DFT results

r²SCAN run on Mn16CoNi3Bi8 [P422] finished: theoretical density = 8.62 g cm⁻³, energy relative to the most stable decomposition products = 31 meV/atom, cohesive energy = 3.25 eV atom⁻¹, total DOS at the Fermi energy = 0.24 per eV per atom
r²SCAN run on ScNiIn [Pmma], (101) surface plane, no spin finished: E_surf = 1.4 J/m^2
r2SCAN+rVV10 run on Ba4Se3 [R-3m] (remark: the magnetic order is undecided) finished: magnetic moment per atom = 0.0 Bohr magnetons per atom
r²SCAN run on SiO2 [Im-3m], (310) surface finished: E_vac − E_VBM = 6.4 eV [lab value: SiO2 (amorphous): ionisation energy = 9.4 eV]
HSE06 run on LiAg24Ca7F48 [Cm] (remark: the magnetic order is undecided) finished: maximum magnetic moment on an individual atom = 0.58 μ_B, magnetization = 0.04 T
DD-RSH-CAM with spin-orbit coupling run on La2MgSnO6 [P21/c] finished: computed lowest direct band-to-band transition energy minus band gap in DD-RSH-CAM = 0.21 eV
an optimally tuned hybrid (PBE-based, with a spin-orbit correction) run on Si2SeS3 [P42/nmc] finished: computed Eg,dir − Eg,fund (OT hybrid functional) = 0.02 eV
r²SCAN run on sillenite-type Bi12TiO20 finished: theoretical density = 8.96 g cm⁻³, energy relative to the most stable decomposition products = -8 meV/atom, cohesive energy = 4.18 eV atom⁻¹ [lab value: density = 9.1 g/cm³ (sillenite, single crystal, pycnometry)]
r²SCAN run on SO2 (sulfur dioxide) [Aea2], (010) surface plane finished: E_surf = 0.1 J/m^2
HSE06 run on CaTe2O7 [P212121] finished: computed smallest valence-to-conduction band separation at the same k-point = 3.62 eV
r2SCAN+rVV10 run on Tl2Se3 (thallium(III) selenide) [R-3m] finished: shear modulus = 11 GPa, Young's modulus (Y) = 31 GPa
r2SCAN+rVV10 run on Pr2Os2I [P63/mmc] finished: ΔHf = -0.6 eV atom⁻¹
r²SCAN run on Ti35N36 [P2/m] finished: shear modulus = 199 GPa, Young's modulus (Y) = 485 GPa
r²SCAN run on AgVWO6 [P-1] finished: ΔHf = -2.0 eV atom⁻¹
r2SCAN+U run on YPa3V4WSi3O28 [P1] finished: shear modulus = 25 GPa, Young's modulus (Y) = 65 GPa
r²SCAN run on GaAl2N3 [P61] finished: bulk modulus B = 206 GPa
r²SCAN run on CuSn4S8 [F-43m], (110) surface finished: electron work function = 6.1 eV
r²SCAN run on Pd2SbAs2P [Pca21] finished: magnetic moment per atom = 0.0 Bohr magnetons per atom
r²SCAN run on Sc3AsS3 [P41] finished: theoretical density = 3.41 g cm⁻³, energy relative to the most stable decomposition products = 37 meV/atom, cohesive energy = 5.39 eV atom⁻¹
r²SCAN run on hexagonal-diamond germanium, (20-21) surface plane finished: E_surf = 1.0 J/m^2 [lab value: Ge (Fd-3m): surface energy = 1.06 J/m² ({111} implied)]
r2SCAN+rVV10 run on Y5Ta2O12 [C2/m], (10-1) surface plane finished: electron work function = 2.8 eV
r²SCAN run on CaRh3As2 [C2/m] finished: theoretical density = 8.21 g cm⁻³, energy relative to the most stable decomposition products = 21 meV/atom, cohesive energy = 4.84 eV atom⁻¹, total DOS at the Fermi energy = 0.38 per eV per atom
r²SCAN run on double perovskite Ba2ScTaO6, neutral missing O atom, O-rich finished: formation energy = 7.0 eV
r2SCAN+U run on Mg2Fe3RhO8 [R-3m] finished: magnetic moment per atom = 0.0 Bohr magnetons per atom [lab value: MgRh0.5Fe1.5O4 (alloy, spinel, Fd-3m): saturation moment per atom = 0.133 μB (polycrystal)]